First-principles data

Q: What does r²SCAN+rVV10//rev-vdW-DF2 give for CN adsorbed on Si-terminated tetragonal MoSi2(112) (1.24 nm² surface supercell) (remark: not checked against measurements; the surface itself rearranges; at best metastable in rev-vdW-DF2; may be far too high, as forms that rebuild the surface were set aside)?
A: The Ē_f per adsorbate (θ = 14.5 nm⁻², zero of energy: CH4(g), NH3(g), H2(g)) is 3.20 eV.

Q: What does HSE06 on r²SCAN geometries give for a Zn atom (bonded to 6 O; 3.92 Å from the defect) at an O vacancy holding two H (charge 0; as two H on metals; the missing O was bonded to 3 In and 1 Ga; nearest metals Ga at 1.7 Å, In at 2.1 Å, In at 2.3 Å, In at 2.6 Å and Zn at 3.4 Å) in amorphous-phase InGaZnO4 (remark: such values missed their lab check; a learned potential made the glass)?
A: The ⁶⁷Zn quadrupolar coupling constant C_Q is 17.4 MHz.

Q: What does r²SCAN+rVV10//rev-vdW-DF2 give for HI* + O* → OH* + I* on CoAl (110), mixed Al–Co terminated surface (remark: not checked against measurements; the slab's lower magnetic state isn't used)?
A: The ΔrE for separately adsorbed species is -1.87 eV.

Q: What does transition-state theory on r²SCAN+rVV10 give for a single molybdenum adatom on a bare TiN(100) surface (remark: this method missed its lab check on barriers; the program warned about an electronic state; functionals disagree on its spin)?
A: The hopping rate per path in the easiest direction at 25 °C is 220000 s⁻¹, the hopping rate per path in the easiest direction at 100 °C is 5.2e+06 s⁻¹, the hopping rate per path in the easiest direction at 250 °C is 1.9e+08 s⁻¹ and the hopping rate per path in the easiest direction at 400 °C is 1.4e+09 s⁻¹.

Task: estimate the PBEsol on HSE06 geometries result for an iron interstitial defect in monoclinic HfO2 in P21/c, #14 (charge +1, spin 3/2, about Ci symmetry, nucleus: Hf with 7 O at 2.08 to 2.26 Å and 1 Fe at 2.48 Å, 2.48 Å from the atom with the most spin, mean of 2 alike) (remark: hardly checked against measurements for such a metal; the isotropic part lacks core polarization).
Answer: A_iso(¹⁷⁷Hf) -4.72 MHz and b(¹⁷⁷Hf) in A∥ = a + 2b -0.39 MHz

Task: estimate the r²SCAN result for V_Si on the Si-terminated (011) surface of MnP-type IrSi (unreconstructed surface, lowest-energy termination) (remark: this method missed its lab check on pure metals' adatoms; the perfect crystal would probably distort at 0 K; a lower path may exist; the crystal distorts easily, so it may depend on the cell; may not be converged with the cell's size).
Answer: Arrhenius activation energy for diffusion (formation + migration) in direction [100], stoichiometric material at 300 °C 3.75 eV

Task: estimate the r²SCAN+rVV10 on rev-vdW-DF2 geometries result for an ordered monolayer of the carboxylic acid C3H6O2 (R-COOH → RCOO* + H*, R = ethyl, H* on a surface anion) on clean (111) facet of Cu2O (remark: this kind of calculation missed its lab check; a non-stoichiometric surface may be more stable; at one density or more, not every molecule is bonded to the surface; at one density or more, protons moved, so the layer isn't quite the equation's product; at one density or more, includes a rearrangement of the surface).
Answer: grafting density that minimizes the energy per molecule (candidates 3.23 and 4.84) 3.23 molecules/nm²

Q: What does transition-state theory on optB88-vdW//r²SCAN+rVV10 give for the reaction O-H* + Ru(tmm)(CO)3 → O-Ru(CO)3(tmm·H)* (Ru(tmm)(CO)3 = tricarbonyl(trimethylenemethane)ruthenium) at a full inhibitor layer of acetylacetone (enol) (bound by Hacac + OH* → C5H7O2* + H2O; 2.0 per nm²) on a-TiO2 (4.1 OH/nm²) (A = 1.46 nm², P = 10 Pa) (remark: not checked against measurements; from a constrained structure, not a true saddle; one patch of a glass that a learned potential made; the product can fall back, so it assumes a further step that takes 1 s; with estimated vibrations)?
A: The common logarithm of the net per-site reaction rate in s⁻¹ at 150 °C, competition from other reactions ignored is -8.9, the common logarithm of the net per-site reaction rate in s⁻¹ at 250 °C, competition from other reactions ignored is -9.9 and the common logarithm of the net per-site reaction rate in s⁻¹ at 350 °C, competition from other reactions ignored is -10.5.

Q: What does RPBE on rescaled PBEsol geometries give for cleavage through a sheet of interstitial H in the (0001) plane of Co in P63/mmc, #194 (1 H per 4 primitive in-plane unit cells (planar density 4.78 × 10¹⁴ cm⁻²), electrically neutral cell, fracture plane between layers initially 1.98 Å apart) (remark: not checked against measurements)?
A: The relaxed cleavage energy (sum over both faces) is 3.33 J m⁻².

Task: estimate the r²SCAN+rVV10 result for a shorted metal-ferroelectric-metal structure of Pca2_1 Hf0.5Zr0.5O2(001) with V(110) as top and bottom electrodes (monodomain ferroelectric 8 cation layers thick, bcc V strained to be commensurate with it, ordered cation sublattice, sharp interfaces, zero of polarization at cubic fluorite) (remark: this method missed its lab check; includes any change in the interface's bonding).
Answer: change in electron Schottky barrier height on polarization reversal (P away from minus toward the electrode) 0.52 eV, switching-induced shift of the electron injection barrier, extrapolated to a thick film (P away from minus toward the electrode) 0.58 eV and λ_eff of the electrode/film interface 0.047 Å

Q: What does rev-vdW-DF2 give for a cluster of 6 Rh atoms on α-cristobalite SiO2(101) terminated by 2.4 OSi(CH3)3 and 2.4 OH groups per square nanometer (lowest-energy structure found, unreacted with the surface) (remark: the same calculation in r2SCAN+rVV10 missed its lab check; an atom lies within the surface; may include a change of the surface itself; includes the cost of raising sunken adatoms to the surface; rests on an intact structure that is metastable against reacting with the surface)?
A: The Eb = [n E_adatom/slab − E_cluster/slab − (n − 1) E_slab]/n is 1.65 eV and the energy required to detach a single atom from the cluster onto the bare surface as an isolated adatom is 2.29 eV.

Q: What does r²SCAN give for zinc at the magnesium position in MgO (magnesium oxide) (charge 0, atom: Mg with 6 O at 2.10 Å, 3.0 Å from the defect)?
A: The ground-state Bader charge of Mg is 1.67 e and the change in Mg Bader charge relative to the perfect crystal is 0.00 e.

Task: estimate the ωB97M-V//r²SCAN+rVV10 result for (1-ethyl-1,4-cyclohexadiene)(ethylbenzene)ruthenium adsorbed on a full inhibitor layer of acetic acid (bound by AcOH + NH2* → C2H3O2* + NH3; 4.3 per nm²) on a-Si3N4 surface bearing 4.3 NH2 groups and 4.3 NH groups per nm² (1.16 nm² surface unit cell) (remark: not checked against measurements; crowded by its periodic images; one patch of a glass that a learned potential made; the slab has a lower form).
Answer: adsorption energy of the intact molecule, negative when bound -1.13 eV

Task: estimate the r²SCAN ΔSCF on r²SCAN+rVV10 geometries result for a surface Mo atom (bonded to 10 Mo, and to Cl of the adsorbate; level with the adsorbate-free surface's top heavy atom; one of 4 alike) beside reacted HfCp2Cl2 (split into C10H9ClHf (on Mo), H (on Mo) and Cl (on Mo)) on clean (110) surface of molybdenum (surface coverage 0.89 nm⁻²) (remark: its lab check passed, but had no case like this; other products may be lower).
Answer: Mo 3d5/2 BE (vs. EF, one-point calibration to experiment) 227.71 eV, Mo 3d5/2 chemical shift referenced to the substrate's own Mo 3d5/2 line -0.19 eV, initial-state term of ΔEB(Mo 3d5/2) relative to the substrate line -0.04 eV and core-hole screening contribution to the Mo 3d5/2 BE shift relative to the substrate signal -0.15 eV

Q: What does LC-ωPBE-D3(BJ)/SMD//B3LYP-D4 give for the hydrolysis of the Si–H bond of the silicon cluster model SiH(SiH3)2-H in water (model with 4 extra explicit waters, reacting associatively in pure water) (remark: this method missed its lab check; in ωB97M-V/SMD it lies below a neighboring minimum, so is no barrier from that side)?
A: The Gibbs energy change at 25 °C on going from the separated reactants to transition state 1 (Si-O formation accompanied by 2 H transfers) is 115.8 kJ/mol.

Q: What does r²SCAN molecular dynamics give for a recoiling Al atom in Al2O3 (corundum structure, bonded to 6 O, 190-atom cell at 0 K, kicked along [1 -0.1 -0.9 0.02], 42° from pointing at a bonded neighbour, on a line that passes 0.5 Å from the Al atom 2.8 Å ahead, one trajectory after a recoil of 88.7 eV)?
A: The PKA displacement at t = 35.67 fs is 2.77 Å, the PKA displacement at t = 53.36 fs is 2.90 Å, the PKA displacement at t = 80.46 fs is 2.77 Å, the PKA displacement at t = 120.91 fs is 2.16 Å, the PKA displacement at t = 181.57 fs is 1.64 Å and the PKA displacement at t = 272.38 fs is 1.23 Å.